At the LDA level, GaPO4 (gallium phosphate) in I-4 shows a bulk modulus of 26 GPa.
At the GFN1-xTB (tight binding) level, ordered PbS0.2Te0.8 in I4/mmm (strained +1.12% in shear between [001] and [100]) shows an energy relative to the unstrained cell of 0.152 meV/atom and a shear stress of 0.146 GPa.